DFT results

Task: estimate the OFR2 result for TaW2S4Se2 (Cm) (+2.25% shear strain between [100] and [010]).
Answer: density of states within about 0.2 eV of the Fermi level 0.350 states/eV per atom

Task: estimate the PBEsol result for Hf3AlAs (Cmcm).
Answer: energy of formation -0.44 eV per atom

Q: What does PBEsol+D3 give for NaCaSb (F-43m)?
A: The energy of formation is -0.82 eV per atom.

Q: What does BEEF-vdW give for Cu₂FeNiZr₈ (P422) (under +3.6% shear between [001] and [110])?
A: The computed band gap is 0.00 eV.